Computed values

Formula & Case & Method & Result \\
\hline
gaseous ScCl3(AsH3) & - & PBE0-D3(BJ) & d(Sc-Cl), centre to ligand 2.289 Å; d(Sc-As), centre to ligand 2.804 Å; partial charge on the central Sc from IAO population analysis 1.18 e; net Bader charge on the Sc center 1.96 e \\
gaseous ScCl2I & name: dichloroiodoscandium & ωB97X-D3(BJ) & r(Sc-Cl) (center to ligand) 2.263 Å; Sc–I distance 2.611 Å; Cl-Sc-Cl bond angle 120 °; Cl–Sc–I angle 120 ° \\
gaseous ScCl3(PH3) & name: trichloro(phosphine)scandium & ωB97X-D3(BJ) & r(Sc-Cl) (center to ligand) 2.290 Å; Sc–P distance 2.678 Å; minimum Cl-Sc-Cl angle 119 °; θ$_{max}$(Cl–Sc–Cl) 120 °; minimum Cl-Sc-P angle 94 °; largest angle subtended at Sc by Cl and P 95 ° \\
reactant complex (RC) of the silylation ScCl$_{3}$(g) + Si$_{2}$H$_{6}$(g) → Sc(SiH$_{3}$)Cl$_{2}$(g) + SiH$_{3}$Cl(g) & 2S+1 = 1 & ωB97X-D3(BJ) & interatomic distance R(Sc-Cl) for the bond cleaved during the reaction 2.29 Å; MBO of the Sc–Cl bond that breaks in the reaction 1.03; Si···Si separation for the bond broken by the reaction 2.34 Å; Mayer bond order of the Si-Si bond cleaved in the reaction 0.91; distance between the Sc and Si atoms that become bonded in the reaction 3.16 Å; scandium-silicon bond order from Mayer analysis for the bond that the reaction forms 0.20 \\
gaseous ScCl2Br⁻ & doublet, anion of: bromodichloroscandium & ωB97X-D3(BJ) & r(Sc-Cl) (center to ligand) 2.391 Å; Sc–Br distance 2.550 Å; Br–Sc–Cl angle 120 °; Cl-Sc-Cl bond angle 120 ° \\